Within PBEsol, randomly distributed Ni vacancies in Ni2Al3 (P-3m1, No. 164) (30% of Ni sites, equivalent to 12.0 per 100 total lattice sites) is found to have a shortest distance from Ni to the nearest Ni of 2.57 Å, a shortest distance from Ni to the nearest Al of 2.33 Å and a shortest distance from Al to the nearest Al of 2.60 Å.